Simulation summary

1. diamond cubic Si in Fd$\bar{3}$m, Sc at an interstitial site, defect charge +2, electron spin 1/2, point symmetry close to C_3v: r²SCAN on HSE06 geometries net spin magnetization summed over all Sc sites 0.31 electrons, net spin magnetization summed over all Si sites 0.69 electrons